Computed values

r²SCAN predicts that Ge2Rh2Tm in I4/mmm, #139 has a d_NN(Rh–Ge) of 2.43 Å and a d_NN(Tm–Ge) of 3.14 Å.
r2SCAN+rVV10 predicts that Ra3S7Zr2 in I4/mmm, #139 has a main component V_zz of the EFG tensor at Zr of -1.22 ×10²¹ V/m², a η_Q(Zr) of 0.00, a magnitude of e²qQ/h at the Zr site of 5.19 MHz and a highest ν_NQR(Zr) of 1.56 MHz.